Simulation summary

Al₃Sc (111)/orthorhombic perovskite-type LaScO₃ (100)
functional: r2SCAN+rVV10
interlayer distance at the interface: 1.63 Å